Task: estimate the r²SCAN result for CoZrAs [#62].
Answer: net magnetization 0.00 Bohr magnetons per atom

Task: estimate the HSE06 result for Cr3MnAs4 [P2/m].
Answer: calculated band gap E_g 0.00 eV